{"formula": "(10-10) surface of ruthenium carrying 1.1 Cl per nm² on the terrace", "case": "etch step *RuO2 + *Cl → RuO2Cl(g) (the Ru is an adatom, and takes Cl from the terrace), surface area of 0.92 nm² per cell", "xc": "rev-vdW-DF2//r²SCAN+rVV10", "remark": "not checked against measurements; its electronic state is in doubt; r2SCAN+rVV10's magnetism here may be an artefact; the open-shell product is less sure", "reaction energy (to the separated products) [eV]": 6.85, "desorption energy of the gaseous product [eV]": 6.38}
{"formula": "cyclo[CH(O)CHCHCH2CHCH]* + O* → cyclo[CH(O)CHCHCHCHCH]* + OH* on Rh(100)", "xc": "optB88-vdW//rev-vdW-DF2", "remark": "not checked against measurements", "reaction energy (each species adsorbed separately) [eV]": -0.40}
{"formula": "cleavage of CH3NCCH2* into CH2CNCH2* and H* on Al/Cu-terminated η2-CuAl(001) (setting with b shortest and a longest)", "xc": "r²SCAN+rVV10//rev-vdW-DF2", "remark": "not checked against measurements", "reaction energy (each species adsorbed separately) [eV]": 0.60}
{"formula": "amorphous Si3N4 terminated with 4.3 F atoms and 4.3 NH groups per nm²", "case": "etch step (*N)2(*NH)SiF + HF(g) + H2O(g) → (*N)(*NH)SiF2 + *NH + H2O(g) (HF breaking the Si-N back bond (to *N), with H2O as the proton's relay), Si site with initial bond lengths Si-F 1.59 Å and Si-N 1.69, 1.80, 1.84 Å, breaking the 1.80 Å bond, 1.16 nm² cell", "xc": "HSE06-D3(BJ)//r²SCAN+rVV10", "remark": "not checked against measurements; a ligand bridges two atoms, which the equation doesn't show; its edge-sharing tetrahedra may be unusually reactive; one patch of a glass that a learned potential made; one site of one small amorphous model; the surface is metastable, as it has a lower form", "reaction energy (from the separated reactants to the separated products) [eV]": -0.28}
{"formula": "dissociation of adsorbed H2 into 2 H adatoms on Ir(111) at a Cp coverage of 2.5 nm⁻²", "case": "in-plane cell area 1.61 nm²", "xc": "r²SCAN+rVV10//rev-vdW-DF2", "remark": "not checked against measurements", "reaction energy (each species adsorbed separately) [eV]": -1.06}
{"formula": "Al(CH2CHCH2)(CH3)(ads) → Al(CH2CHCH2)(ads) + CH3(ads) on NiAl(100) with Al termination", "xc": "RPBE//rev-vdW-DF2", "remark": "this method puts whole depositions too far uphill", "reaction energy (each species adsorbed separately) [eV]": -0.25}
{"formula": "H-terminated Si(110) (one H per surface Si atom)", "case": "etch step (*Si)(*SiH)2SiH + Cl2(g) → (*SiH)2SiHCl + *SiCl (Cl2 breaking the Si-Si back bond), simulation cell of 1.25 nm²", "xc": "r²SCAN+rVV10", "remark": "not checked against measurements", "reaction energy (from the separated reactants to the product) [eV]": -2.51}
{"formula": "GaAs (110) slab with every top Ga bonded to one OH and every top As to one H", "case": "etch step *Ga + *AsH + HF(g) + NH3(g) → *Ga-F + *AsH-H + NH3(g) (HF splitting its H-F bond over Ga and AsH, with NH3 as the proton's relay), surface area of 1.35 nm² per cell", "xc": "rev-vdW-DF2//r²SCAN+rVV10", "remark": "not checked against measurements; other bonds change too; the surface is metastable, as it has a lower form", "reaction energy (from the separated reactants to the separated products) [eV]": 0.66, "reaction energy (from the separated reactants to the adsorbed products, before desorption) [eV]": -0.04}